Simulation summary

We ran r²SCAN on intermetallic SrMg5Hg2 (space group Immm, no. 71) and found that its ΔE_f is -0.27 eV atom⁻¹. We ran r²SCAN on the zinc titanium nitride ZnTi5N6 (space group C2/m, no. 12) and found that its ΔE_f is -1.61 eV atom⁻¹. When Li9NS3 (space group Pm-3m, no. 221) is calculated with r²SCAN, the ΔE_f is -1.18 eV atom⁻¹. When ScNi2Si3 (space group I4/mmm) is calculated with r²SCAN, the ΔE_f is -0.68 eV atom⁻¹. When intermetallic BaRh2Cu (space group R3m, no. 160) is calculated with r²SCAN, the ΔE_f is -0.15 eV atom⁻¹. When the rubidium zinc chloride RbZnCl3 (space group Cmc21, no. 36) is calculated with r2SCAN+rVV10, the ΔE_f is -1.81 eV atom⁻¹. When rocksalt MgO is calculated with r2SCAN+U, the ΔE_f is -3.05 eV atom⁻¹. In the lab, it shows a formation enthalpy of -3.12 eV/atom (rock salt). We ran r²SCAN on the indium gallium nitride InGa7N8 (space group Cm, no. 8) and found that its ΔE_f is -0.55 eV atom⁻¹. We ran r²SCAN on the barium hafnium oxide Ba4Hf3O10 (space group I4/mmm, no. 139) and found that its ΔE_f is -3.56 eV atom⁻¹. When the zirconium iridium silicide ZrIrSi (space group Pnma, no. 62) is calculated with r²SCAN, the ΔE_f is -1.20 eV atom⁻¹. We ran r²SCAN on MnNi5 (space group Cmmm) and found that its ΔE_f is -0.13 eV atom⁻¹. When the hafnium cobalt germanide HfCoGe (space group Pnma, no. 62) is calculated with r²SCAN, the ΔE_f is -0.63 eV atom⁻¹. We ran r²SCAN on intermetallic Y2FeRh3 (space group P63/mmc, no. 194) and found that its ΔE_f is -0.65 eV atom⁻¹. When the manganese vanadium oxide Mn2V3O8 (space group C2/m, no. 12) is calculated with r2SCAN+U, the ΔE_f is -2.35 eV atom⁻¹. When the calcium indium fluoride CaInF5 (space group C2/c, no. 15) is calculated with r²SCAN, the ΔE_f is -3.41 eV atom⁻¹. We ran r²SCAN on Ca2(Se2O5)(SeO3) (space group P-1, no. 2) and found that its ΔE_f is -1.76 eV atom⁻¹. We ran r²SCAN on the niobium phosphide NbP (space group I41md, no. 109) and found that its ΔE_f is -1.11 eV atom⁻¹. When Sr6YAl(BO3)6 (space group R-3, no. 148) is calculated with r²SCAN, the ΔE_f is -3.15 eV atom⁻¹. When intermetallic ScCuAl (space group Amm2, no. 38) is calculated with r²SCAN, the ΔE_f is -0.45 eV atom⁻¹. When Rh (space group Fm-3m, no. 225) is calculated with r²SCAN, the ΔE_f is 0.00 eV atom⁻¹. When CaMgAsF (space group P4/nmm, no. 129) is calculated with r²SCAN, the ΔE_f is -2.22 eV atom⁻¹. We ran r²SCAN on the sodium tantalum nitride NaTa3N5 (space group Cmcm, no. 63) and found that its ΔE_f is -1.17 eV atom⁻¹. When In5As3S3 (space group Pmm2) is calculated with r2SCAN+rVV10, the ΔE_f is -0.49 eV atom⁻¹. We ran r²SCAN on Mg2AsN3 (space group Cmc21, no. 36) and found that its ΔE_f is -0.66 eV atom⁻¹.